First-principles data

PBEsol gives RhCoInAl in F-43m a c$_{44}$ of 77.95 GPa, a polycrystalline Poisson's ratio ν (Hill average) of 0.371, a longitudinal wave velocity of the polycrystalline aggregate of 5.262 km s⁻¹, a polycrystalline shear wave velocity of 2.382 km s⁻¹ and a Debye temperature Θ$_{D}$ from the average sound velocity of 331.9 K.